First-principles data

PET-OMAD-S (machine-learned potential) run on Sc3Ga2Al3N8 (Cmm2) finished: enthalpy of formation = -1.30 eV/atom
PET-OMat-S (machine-learned potential) run on CsLiTeSe (P3m1) finished: enthalpy of formation = -0.76 eV/atom